Formula, Space group, Method, Highest LO frequency of the IR-active modes [cm^-1]
CoTiO3, R-3, PBEsol+U, 727
CaVSi4O11, #33, r2SCAN+U and HSE06, 1163
La2ZnO4, Pnma, r2SCAN, 673
half-Heusler HfCoSb, F-43m, r2SCAN, 287
Ag2CdSnS4, Pmn21, r2SCAN and r2SCAN+rVV10, 366
Ba3BiO3Cl3, #62, r2SCAN and r2SCAN+rVV10, 616
CaAlF5, P21/c, r2SCAN, 766
Ag2ZnSiTe4, I-42m, r2SCAN and r2SCAN+rVV10, 355
Ba3WO6, C2/m, r2SCAN, 674
Cu3TaTe3S, #160, r2SCAN and r2SCAN+rVV10, 403
CaWON2, #1, r2SCAN, 1074
Cu3Fe4V6O24, #1, r2SCAN+U and HSE06, 1032